1. glassy La2Si2O7, reaction Si-O + CH3OH → Si-OCH3 + H-O of one molecule with one Si-O bond, one site chosen for a low-lying TS, bond length 1.62 Å, attacked Si neighbors: 4 O, leaving O neighbors: 1 Si + 2 La, angles to the bond: 85°, 125°: transition-state theory on r2SCAN+rVV10 (remark: not checked against measurements; a learned potential made the glass; other bonds change too; includes the molecule's move from another atom, where it may react more easily; rough, as the saddle's unstable mode wasn't resolved; no tunnelling or back reaction) log10 of the attempt frequency in s⁻¹ at 25 °C, including the zero-point energy factor 13.0, log10 of the attempt frequency in s⁻¹ at 400 °C, including the zero-point energy factor 12.8, log10 of the attempt frequency in s⁻¹ at 900 °C, including the zero-point energy factor 12.8
2. α-cristobalite SiO2(101) with a single-silanol density of 4.9 nm⁻², band of the Si-O stretch of OH bonded to Si (mixed with the motion of the slab's own bonds; one mode per cell) at the reacting site before the step La-O-H* + Hf(NMe2)4 → La-O-Hf(NMe2)3* + HNMe2 (earlier: LaCp3 binds at O-H and loses Cp as CpH, then H2O replaces the grafted group's Cp with OH, releasing CpH (twice)), A_cell = 1.6 nm²: rev-vdW-DF2 (remark: not checked against measurements; other bonds also changed, which the equation doesn't show) IR intensity per cell with the field normal to the surface 6.4 km/mol
3. amorphous ternary oxide containing gallium and zinc in a mole ratio of 1 to 5, O atom (bonded to 4 Zn; 3.37 Å from the defect) at an O vacancy (charge +2; the missing O was bonded to 1 Ga and 3 Zn; nearest metals Zn at 1.8 Å, Zn at 2.1 Å, Zn at 2.3 Å, Ga at 2.5 Å and Zn at 3.2 Å): DFT-r2SCAN (remark: not checked against measurements; a learned potential made the glass; without the cell's charged background, about 0.2 eV higher per unit of positive charge; with the core hole its sign may differ) initial-state oxygen 1s core-electron binding energy minus its mean value in the film without defects 0.23 eV, ΔEB(O 1s, initial state) with respect to the same site in the defect-free cell 0.41 eV
4. ZrN (zirconium mononitride) in Fm-3m, cubic, suspended (111)-oriented film, 3.04 nm in thickness,, 23 atomic planes, both outermost planes Zr, [1-21] transport at 300 K: DFT-r2SCAN (remark: not checked against measurements; magnetic here, unlike the bulk, perhaps spuriously; functionals differ widely on its moments) width-normalised Sharvin conductance GSh/W 23.8 G₀/nm, ballistic conductance per unit cross-sectional area 0.605 ×10¹⁵ S/m², Sharvin conductance per unit area relative to the bulk value 0.534, conductivity normalised by its bulk value at the same constant τ 0.324, relative contribution of the higher-conductance spin channel to the ballistic conductance 50 %
5. interstitially incorporated H close to where the HfO2/SiO2 stack meets a strained Si0.5Ge0.5(001) layer pseudomorphic to Si, a-SiO2, 1.3 Å from interface 1 = upper Si0.5Ge0.5(001) surface in contact with SiO2, 1-fold Si-bonded in the +1 state, 1-fold in the -1 state: DFT-HSE06 (remark: one site in one model; its rebonding leaves an atom further out short of a bond; this method missed its lab check) a_iso (73Ge, atom with the most spin, q = 0) -103.8 MHz
6. hydroxylated rutile SnO2(110), with 4.7 terminal OH and 4.7 bridging OH per nm², ordered monolayer of the aminosilane C10H17NSi (O-H* + R-SiMe2(NMe2) → O-SiMe2R* + HNMe2, R = phenyl), 3.11 molecules per nm², 2 per cell: BEEF-vdW on rev-vdW-DF2 geometries (remark: this kind of calculation missed its lab check; sensitive to the slab's thickness; such changes were mostly too negative) work function shift ΔΦ on coating (vacuum-level step, excluding band bending) -0.33 eV
7. single Ag adatom on monolayer h-BN under 1.5% of biaxial tension: rev-vdW-DF2 (remark: the same calculation in r2SCAN+rVV10 missed its lab check on metal adatoms) adsorption energy relative to the free atom (negative = bound) -0.195 eV
8. oxygen vacancy in amorphous mixed In–Zn oxide, metal ratio In:Zn = 1:2, average over 9 sites with 1 In + 3 Zn around the O site, EF at the CBM, relative to ½O2: DFT-HSE06 (remark: a learned potential made the glass; not checked against measurements) formation energy at charge +2 2.54 eV
9. CoSi2 (cobalt disilicide) in Fm-3m, cubic, cobalt-site palladium (Pd_Co), chemical-potential range limited by precipitation of the pure elements or by vacancies forming spontaneously, without other compounds as competing phases: DFT-r2SCAN (remark: not checked against measurements) defect formation energy of dissolved Pd, Co-rich chemical potentials, bulk Pd reference 0.50 eV, defect formation energy of dissolved Pd, Si-rich chemical potentials, bulk Pd reference -0.73 eV
10. one Al adatom on graphene stretched biaxially by 1.5%: rev-vdW-DF2 (remark: the same calculation in r2SCAN+rVV10 missed its lab check on metal adatoms) adsorption energy relative to the free atom (negative = bound) -1.227 eV
11. interstitial C near the interface of Al2O3 on 4H-SiC(0001), 4.4 Å into the amorphous Al2O3 from interface 2, the C face, (000-1), of 4H-SiC against Al2O3, bonded to 1 Al + 2 O at charge +2, bonded to 3 Al + 1 O at charge -2: DFT-r2SCAN (remark: one site in one model; includes a wider rearrangement of the stack; the same calculation in HSE06 missed its lab check) +2/0 trap level above the valence band edge of 4H-SiC 1.03 eV, 0/-1 trap level above the valence band edge of 4H-SiC 1.29 eV
12. ligand-exchange pathway from MoH(O)2I + SiH4 to MoH2(O)2 + SiH3I in the gas phase: PW6B95-D3(BJ)//ωB97X-D3(BJ) (remark: not checked against measurements) 298 K reaction enthalpy 77.4 kJ mol⁻¹
13. Nb4N3 in I4/mmm, tetragonal, yttrium diffusion by exchange with a vacancy, occupying the Nb lattice site, associated with a missing Nb atom: DFT-r2SCAN (remark: this method missed its lab check) Q at fixed vacancy concentration 3.83 eV
14. amorphous In-Zn oxide (In:Zn = 1:1), In atom (bonded to 5 O; 2.68 Å from the defect) at interstitial H (charge -1; as H on metal; nearest metals Zn at 1.6 Å, In at 2.0 Å, In at 2.7 Å, Zn at 2.7 Å and Zn at 2.8 Å): LAK on r2SCAN geometries (remark: such values missed their lab check, which had only other elements; a learned potential made the glass; usually not the lowest form at this charge; includes a lasting rearrangement of the glass; the sign means little, as η is near 1) ¹¹⁵In quadrupolar coupling constant C_Q -159 MHz
15. non-crystalline In–Ga–Zn oxide with [In]:[Ga]:[Zn] = 5:1:3, O atom (bonded to 3 In and 1 Ga; 3.99 Å from the defect) at an O vacancy (charge 0; the missing O was bonded to 2 In and 2 Zn; nearest metals Zn at 1.5 Å, In at 1.9 Å, In at 2.0 Å, Zn at 2.9 Å and Zn at 3.5 Å): DFT-r2SCAN (remark: such values missed their lab check; a learned potential made the glass; the structure isn't a minimum in HSE06) ¹⁷O NMR quadrupolar coupling parameter C_Q 2.73 MHz, ηQ 0.43
16. SiO2/4H-SiC(11-20) interface, C atom (bonded to 4 Si at 1.86 to 1.90 Å; 3.2 Å from the defect's centre; 6.8 Å into the 4H-SiC from the other interface) at Si on C's site (charge 0; 6.8 Å into the 4H-SiC from the interface) in a stack: HSE06 ΔSCF (remark: atoms' shifts narrowly missed their lab check; one small model of the interface) C 1s XPS peak shift toward higher binding energy relative to the mean line inside defect-free 4H-SiC 0.00 eV
17. amorphous In-Ga oxide (In:Ga = 1:5), O atom (bonded to 2 In and 1 Ga at 1.85 to 2.36 Å), defect-free, quenched sample 8: DFT-r2SCAN (remark: such values missed their lab check; a learned potential made the glass) ¹⁷O NMR quadrupolar coupling parameter C_Q 4.71 MHz, ηQ 0.76
18. RuCp2 adsorbed on Ru(0001) precovered with 10.1 O per nm², 1.59 nm² cell: rev-vdW-DF2 nearest surface Ru distance from adsorbate C 2.31 angstrom, carbon–hydrogen bond length in the adsorbate 1.14 angstrom
19. Si (silicon), substitutional gallium dopant paired with the nickel interstitial (Ga_Si–Ni_i), spin magnetic moments of 1 and 0 μB in charge states 0 and -1, respectively: HISS total mass-weighted distortion ΔQ (0/-1) 1.61 amu^½ Å, max. atomic displacement, 0/-1 0.17 angstrom
20. β-gallium(III) oxide, gallium-site zinc paired with the oxygen vacancy (Zn_Ga–V_O), charge 0, spin 1/2, on the O site with 3 Ga at a mean 1.91 Å and the Ga site with 6 O at a mean 2.00 Å, about C1 symmetry, nucleus: Ga with 5 O at 1.91 to 1.98 Å, 3.51 Å from the atom with the most spin: DFT-HSE06 (remark: this charge is never the stable one; the isotropic part lacks core polarization) ⁶⁹Ga principal hyperfine coupling constant (smallest in magnitude) 74.3 MHz, middle principal value of A(⁶⁹Ga) by magnitude 74.5 MHz, ⁶⁹Ga principal hyperfine coupling constant (largest in magnitude) 95.2 MHz
21. Si0.5Ge0.5(100)-(2×1), with one H on each dimer atom, etch step H2O2(g) → H2O (near the surface, with no covalent bond to it) + O (on the site's own Ge and its neighbour Si), with the surface's Ge-Si (the named bond) parted (the first reaction of H2O2 near the Ge-Si dimer bond of (*Si)2(*SiH)GeH), near the site: one Si atom starts bonded to H at 1.49, Ge at 2.38, Ge at 2.39, Ge at 2.44 Å, 1.22 nm² cell: r2SCAN+rVV10 (remark: this method missed its lab check on barriers; another bond may react more easily; one random arrangement of the alloy) intrinsic barrier from the adsorbed state 0.68 eV, transition-state energy vs. reactants at infinite separation 0.42 eV, barrier height for the reverse reaction 5.16 eV, overall energy barrier (largest energy rise from any state to any later state) 0.68 eV
22. rock salt GaN with Mg on 8.33% of the cation sites and Ta on 4.17% of the cation sites, stress-free, one quasi-random Ga42Mg4Ta2N48 cell: DFT (LDA) (remark: the same calculation in r2SCAN+rVV10 missed its lab check) ΔE vs. wurtzite (B4) 693.3 meV per formula unit
23. oxidative attack of H2O2 on the Si–Si bond of SiH(SiH3)2–SiH3 (a cluster representing silicon) in water, stepwise oxidation mechanism, 6 additional explicit waters, etchant concentration 1 mol/L: LC-ωPBE-D3(BJ)/SMD//B3LYP-D4 (remark: this method missed its lab check; the change with temperature is unreliable) per-bond log10 TST rate (rate in s⁻¹) for 1 M etchant at T = 80 °C -10.0
24. non-crystalline In–Ga–Zn oxide with [In]:[Ga]:[Zn] = 1:2:1, O atom (bonded to 1 In, 1 Ga and 1 Zn; 3.12 Å from the defect) at an O vacancy (charge 0; the missing O was bonded to 1 In and 2 Ga; nearest metals Ga at 1.5 Å, Ga at 1.6 Å, In at 2.3 Å, Zn at 2.9 Å and Zn at 2.9 Å): LAK on r2SCAN geometries (remark: such values missed their lab check; a learned potential made the glass; the sign means little, as η is near 1) ¹⁷O NMR quadrupolar coupling parameter C_Q -3.52 MHz